| Compound | Symmetry | Case | Theory | Remark | Result |
|---|---|---|---|---|---|
| TaAlSrO<sub>5</sub>(100) surface | C2/c, monoclinic | against: GaN | band alignment (HSE06, as a correction to r²SCAN) | about 0.5 eV less on a face of like energy | HSE06 valence band offset (hole barrier) from GaN 1.28 eV |
| SnHPO3 | Cmce | - | DFT (r2SCAN) | - | magnetic moment 0.0 μB per atom |
| Ba2H3(BH4) | P3m1 | - | hybrid DFT (HSE06) | - | computed minimum direct energy gap 3.44 eV |
| Ca<sub>2</sub>SrGeS<sub>4</sub> | P3m1, trigonal | - | DD-r²SCANH with spin-orbit coupling | - | DD-r²SCANH direct–fundamental gap difference E<sub>g</sub>,dir − E<sub>g</sub> 0.00 eV |
| GaIr<sub>2</sub> | P4/mmm, tetragonal | - | DFT (r2SCAN) | - | magnetic moment 0.0 μB per atom |
| Cr3O5 | Cmcm | (1-10) surface | DFT (r2SCAN) | on (1−10), O next to Cr, H to O | E<sub>FS</sub>(H<sub>2</sub>O dissociation, adjacent fragments, r²SCAN) -0.97 eV |
| Ga<sub>4</sub>MgLi<sub>3</sub>O<sub>7</sub>N | Cm, monoclinic | - | r²SCAN+rVV10 | - | formation energy -2.1 eV/atom |
| Ni<sub>3</sub>Y<sub>2</sub>Si<sub>6</sub> | P-3m1, trigonal | - | DFT (r2SCAN) | - | magnetic moment 0.0 μB per atom |
| HfZr3Pd2 | Fd-3m | - | DFT (r2SCAN) | - | shear modulus 26 GPa; Young's modulus 74 GPa |
| Rb<sub>2</sub>UO<sub>2</sub>Cl<sub>4</sub>·2H<sub>2</sub>O(010) surface | P-1, triclinic | - | HSE06, with the vacuum from r²SCAN+rVV10 | - | electron affinity χ of the lowest-energy surface calculated with HSE06 3.84 eV |
| MgGeV<sub>2</sub>O<sub>8</sub> | P1, triclinic | - | hybrid DFT (HSE06) | - | magnetic moment 0.0 μB per atom |
| RhVO<sub>4</sub> (rhodium orthovanadate) | Cmcm, orthorhombic | - | DFT (r2SCAN) | - | incompressibility 107 GPa |
| SnSe<sub>2</sub> (stannic selenide) | P2/m, monoclinic | (101) face | r²SCAN+rVV10 | - | surface formation energy 0.2 J/m2 |
| Hf<sub>4</sub>Sc<sub>2</sub>GeSe<sub>12</sub> | C2/m, monoclinic | - | DFT (r2SCAN) | - | dominant facet family's share of the equilibrium crystal shape (ECS) area 79 %; flatness of the Wulff construction 6.73; elongation ratio of the Wulff shape 1.18; formation energy of a 5-nanometer particle -1.432 eV/atom |
| InBiRb<sub>2</sub>S<sub>4</sub> | P2/c, monoclinic | - | hybrid DFT (HSE06) | - | computed minimum direct energy gap 2.96 eV; computed band gap including spin-orbit coupling 2.12 eV |
| La2GaN3 | C2/c | (101) surface | DFT (r2SCAN) | - | surface formation energy 1.1 J/m2 |
| Na2Li2Mg2Sn6B9N9Se16 | P-6m2 | - | hybrid DFT (HSE06) | - | computed bandgap energy 1.2 eV |
| Ga<sub>2</sub>LiCsTe<sub>2</sub>S<sub>2</sub> | C2/m, monoclinic | - | r²SCAN+rVV10 | - | crystallographic density D<sub>x</sub> 4.25 g/cm³; signed distance to the hull of all other phases (positive above) 92 meV per atom; cohesive energy 3.40 eV/atom |
| AlPd<sub>4</sub> | I4/m, tetragonal | - | DFT (r2SCAN) | - | crystallographic density D<sub>x</sub> 10.29 g/cm³; signed distance to the hull of all other phases (positive above) 27 meV per atom; cohesive energy 4.51 eV/atom; DOS at E<sub>F</sub> 0.41 per eV per atom |
| OsNi<sub>23</sub>O<sub>24</sub> | P-3m1, trigonal | - | r²SCAN+U | - | crystallographic density D<sub>x</sub> 7.21 g/cm³; signed distance to the hull of all other phases (positive above) 85 meV per atom |
| Hf9AlSi4 | Fmmm | - | DFT (r2SCAN) | the magnetic order is undecided | magnetic moment 0.0 μB per atom |
| Fe<sub>2</sub>Ba<sub>3</sub>O<sub>5</sub>Br<sub>2</sub> | I2<sub>1</sub>3, cubic | - | a learned potential, on slabs that it relaxed and DFT didn't | - | Wulff-averaged surface energy from slabs optimized by a machine learning interatomic potential without DFT relaxation 0.74 J/m2; surface area share of the dominant form in the equilibrium morphology (slabs relaxed by ML potential, not DFT) 47 %; equilibrium crystal shape (ECS) flatness (slabs relaxed by ML potential, not DFT) 1; equilibrium morphology elongation (slabs optimised with an ML potential, not with DFT) 1; sphericity Ψ of the Wulff construction from slabs optimized with a machine-learned interatomic potential and not with DFT 0.96 |
| CuCo7(TeO4)(SO4)7 | P1 | - | r²SCAN+U | - | formation energy -1.5 eV/atom |
| PdCs<sub>8</sub>I<sub>6</sub> | Fm-3m, cubic | V<sub>I</sub> (q = 0) defect | r²SCAN+rVV10 | - | vacancy-induced change in total magnetic moment 1 μB |